First-principles data

Li2TaNbO6 (space group R3) by DFT (PBE) => lattice constant a 5.187 Å, lattice parameter c 13.96 Å, density ρ 5.879 g cm⁻³, nearest-neighbor distance averaged over all atoms 1.940 Å, shortest center-to-vertex distance in the Nb coordination polyhedron 1.903 Å, largest Nb–ligand distance in the first coordination shell 2.122 Å
Sr2Hg3Mn7O14 (space group C2/m) by PBE+U => lattice constant a 11.35 Å, b lattice parameter 6.151 Å, lattice parameter c 10.49 Å, conventional unit-cell parameter β 93.70 °
VBrCl (space group Cm), at 1 GPa by PBE+D3(BJ) => lattice constant a 5.986 Å, b lattice parameter 3.654 Å, lattice parameter c 5.878 Å, density ρ 4.298 g cm⁻³, nearest-neighbor distance averaged over all atoms 2.499 Å, shortest center-to-vertex distance in the Cl coordination polyhedron 2.463 Å
Gd5NiBi3 (space group P63/mcm) by PBE+U => lattice constant a 9.402 Å, lattice parameter c 6.566 Å
Mo2SSe3 (space group P3m1), +0.75% biaxial strain in the (0001) plane by PBE+D3(BJ) => lattice constant a 3.270 Å, lattice parameter c 12.52 Å, density ρ 6.601 g cm⁻³, nearest-neighbor distance averaged over all atoms 2.491 Å, shortest center-to-vertex distance in the Mo coordination polyhedron 2.418 Å, largest Mo–ligand distance in the first coordination shell 2.535 Å
ordered NiGe0.25Si0.75 (space group R3) by DFT (PBE) => lattice constant a 6.438 Å, lattice parameter c 8.018 Å, density ρ 6.779 g cm⁻³, nearest-neighbor distance averaged over all atoms 2.388 Å, shortest center-to-vertex distance in the Ge coordination polyhedron 2.454 Å, largest Ge–ligand distance in the first coordination shell 2.500 Å
ordered Zr0.5Ti0.5Ge (space group R-3m) by DFT (PBE) => lattice constant a 3.815 Å, lattice parameter c 18.10 Å, density ρ 6.208 g cm⁻³, nearest-neighbor distance averaged over all atoms 2.641 Å, shortest center-to-vertex distance in the Ti coordination polyhedron 2.610 Å, largest Ti–ligand distance in the first coordination shell 2.610 Å
Cl6 K1 Te1 Tl1 (space group I-4m2) by DFT (LDA) => lattice constant a 6.905 Å, lattice parameter c 9.760 Å, density ρ 4.167 g cm⁻³, nearest-neighbor distance averaged over all atoms 2.725 Å
VSSe (space group P3m1), -0.8% biaxial strain in the (0001) plane by PBE+D3(BJ) => lattice constant a 3.197 Å, lattice parameter c 17.48 Å, density ρ 5.215 g cm⁻³, nearest-neighbor distance averaged over all atoms 2.389 Å, shortest center-to-vertex distance in the S coordination polyhedron 2.322 Å, largest S–ligand distance in the first coordination shell 2.346 Å
Hf4ZrN5 (space group R-3m) by DFT (PBEsol) => lattice constant a 3.184 Å, lattice parameter c 39.02 Å, density ρ 12.73 g cm⁻³, nearest-neighbor distance averaged over all atoms 2.240 Å, shortest center-to-vertex distance in the N coordination polyhedron 2.218 Å, largest N–ligand distance in the first coordination shell 2.292 Å
Lu1 Nb1 O4 (space group P-4m2), under 8 GPa pressure by DFT (PBE) => lattice constant a 3.536 Å, lattice parameter c 5.288 Å, density ρ 8.335 g cm⁻³, nearest-neighbor distance averaged over all atoms 2.070 Å, mean bond length between the Lu site and its 4 nearest neighbours 2.134 Å
Al1 O6 Sr2 Ta1 (space group P4/mmm), under 2 GPa pressure by DFT (r2SCAN) => lattice constant a 3.920 Å, lattice parameter c 7.778 Å, density ρ 6.658 g cm⁻³, nearest-neighbor distance averaged over all atoms 2.076 Å, shortest center-to-vertex distance in the Ta coordination polyhedron 1.957 Å, largest Ta–ligand distance in the first coordination shell 1.960 Å
Co7 Nb4 W2 (space group R-3m) by DFT (PBE) => lattice constant a 4.829 Å, lattice parameter c 25.95 Å
Mn1 O6 Sr2 Ti1 (space group Fm-3m) by DFT (LDA) => lattice constant a 7.592 Å, density ρ 5.678 g cm⁻³, nearest-neighbor distance averaged over all atoms 2.036 Å, shortest center-to-vertex distance in the Ti coordination polyhedron 1.929 Å, largest Ti–ligand distance in the first coordination shell 1.929 Å
Re1 S8 W3 (space group P-6m2), under 1.5 GPa pressure by rVV10 => lattice constant a 3.206 Å, lattice parameter c 24.32 Å, density ρ 7.627 g cm⁻³, nearest-neighbor distance averaged over all atoms 2.432 Å
Cs1 F6 Ni1 V1 (space group Imma) by PBE+U => lattice constant a 7.378 Å, b lattice parameter 7.560 Å, lattice parameter c 10.51 Å